Simulation summary

Crystal & System & Theory & Average Z*$_{Born}$(Te) [e] & Average Z*$_{Born}$(Zr) [e] & Average Z*$_{Born}$(O) [e] \\
\hline
tetragonal (P42/nmc) ZrO$_{2}$ doped with 6.25 at.% Te (cation basis) & 0 GPa, Zr$_{30}$Te$_{2}$O$_{64}$ quasirandom supercell, single configuration & r2SCAN+rVV10 & 5.50 & 5.47 & -2.73 \\